We ran PBE0-D3(BJ) on r²SCAN+rVV10 geometries on the reaction Si-O + CH3OH → Si-OCH3 + H-O of one molecule with one Si-O bond in a-SiO2 (at one 1.61 Å bond picked as typical, with the attacked Si bonded to 4 O, and the leaving O to 2 Si at an angle of 158° to the bond) (remark: a learned potential made the glass) and found that its calculated band gap at Γ of the host cell before the molecule is added is 8.24 eV, its calculated cell bandgap at the Γ point with the molecule adjacent, prior to reaction is 6.57 eV, its calculated HOMO–LUMO gap of the transition-state cell at Γ is 7.35 eV and its calculated supercell band gap at Γ in the product state is 7.83 eV.
When MeOH adsorbed on aminated monoclinic HfO2(001), with 3.8 bridging NH2 and 3.8 bridging OH per nm² (coverage 0.95 per nm², intact) is calculated with ωB97M-V//r²SCAN+rVV10 (remark: not checked against measurements; the surface is metastable, as it has a lower form), the adsorption energy, defined as E(adsorbate/surface) − E(surface) − E(free adsorbate) is -1.05 eV.
We ran r²SCAN on HSE06 geometries on a N_O center in InGaZnO4 [P2/m, No. 10] (Ga and Zn ordered in rows, charge 0, spin 1/2, on the O site with 2 Ga and 2 Zn at a mean 2.03 Å, about Cs symmetry, nucleus: N with 2 Ga at 1.92 Å and 1 Zn at 1.98 Å, part of the defect and with the most spin) (remark: in a test radical the isotropic part was over 25% off the all-electron value) and found that its isotropic hyperfine parameter A_iso of ¹⁴N is 58.5 MHz and its axial part b of the ¹⁴N hyperfine interaction (A∥ = a_iso + 2b) is 38.5 MHz.
When the reaction Si-CH3 + H2 → Si-H + CH4 of one molecule with one Si-CH3 bond in porous organosilicate glass (SiCOH) with two methyl groups to three Si (modelled as Si27C18O45H54) (at one 1.84 Å bond picked as typical, with the attacked Si bonded to 3 O and 1 C, and the leaving C to 3 H and 1 Si at angles of 111°, 111° and 111° to the bond, at the transition state) is calculated with r²SCAN+rVV10 (remark: the glass is a bond-switching model; other bonds change too), the imaginary wavenumber ν̃‡ with the spectator glass atoms fixed is 1295 cm-1, the Si(attacked)–C(leaving) distance is 2.18 Å, the internuclear distance r between the target silicon and the molecule's hydrogen atom that attacks it is 1.67 Å, the d(H_attacking–H_transferred) is 1.13 Å and the distance d(C–H) between the leaving and transferred atoms is 1.36 Å.
We ran r²SCAN+rVV10 on the reaction [C4H9S]* + Hf(NEtMe)4 → NEtMe* + [C4H9S]Hf(NEtMe)3 (Hf(NEtMe)4 = tetrakis(ethylmethylamido)hafnium) at a full inhibitor layer of butanethiol (bound by BuSH → C4H9S* + ½ H2; 5.7 per nm²), less one molecule per cell, on bare Ru(0001) (1.57 nm² cell) (remark: not checked against measurements; from a constrained structure, not a true saddle) and found that its ΔE‡ relative to the separated reactants is 5.14 eV and its ΔE‡ (from the adsorbed state) is 5.88 eV.
We ran optB86b-vdW on bilayer ZrSe2 stacked AbC AcB with one layer rotated in plane by 180° (under a vertical pressure of 8 GPa, sites lettered from the bottom, anions in capitals) (remark: not checked against measurements) and found that its valence band edge referenced to the upper vacuum level is -5.641 eV and its EC − E_vac,top is -5.247 eV.
We ran DFT (r2SCAN) on a Li_i center in diamond-cubic Ge (charge +1) and found that its direction-independent on-site spring constant k of lithium is 2.9 eV/Å².
When the protonolysis reaction IrF6(g) + HCl(g) → IrClF5(g) + HF(g) is calculated with CCSD(T)//ωB97X-D3(BJ) (remark: the same calculation in ωB97M-V missed its lab check on transition metals' reaction enthalpies; strong spin-orbit coupling is left out), the molar reaction enthalpy ΔrH at T = 298 K is -39.9 kJ/mol.
We ran DFT (r2SCAN) on the H_i-F_O associate in monoclinic ZrO2 (in its lowest form at each charge) (remark: the pair may not be bound; not checked against measurements) and found that its ε(+2/0) − Ev is 2.98 eV, its pressure coefficient of the (+2/0) transition level relative to the valence band maximum is 8 meV/GPa and its pressure coefficient of the (+2/0) transition level relative to the conduction band, as depth below the CBM is -7 meV/GPa.
When the reaction MoF6 → MoF5* + F* (dissociative adsorption) on clean Al(111) (1.10 nm² cell) is calculated with RPBE//r²SCAN+rVV10 (remark: r2SCAN+rVV10 missed its lab check on barriers; a barrierless path may exist), the transition-state energy relative to the adsorbed state is 0.38 eV, the ΔETS with reactants at infinite separation as reference is -1.84 eV and the reverse activation energy is 0.16 eV.
We ran ωB97M-V//ωB97X-D3(BJ) on gaseous AsCl2(NHtBu) (name: (tert-butylamino)dichloroarsine) (remark: not checked against measurements) and found that its vertical ionization energy is 9.32 eV, its adiabatic electron affinity (EA_a) is 1.36 eV and its vertical electron detachment energy of the anion is 3.08 eV.
When Mg at the Σ11 (113)[1-10] symmetric tilt grain boundary of fcc Cu (one solute atom per 0.85 nm²) is calculated with RPBE (remark: the same calculation in r2SCAN missed its lab check), the segregation energy at the most stable site, relative to a substitutional site in bulk Cu (negative = favorable segregation) is -0.21 eV.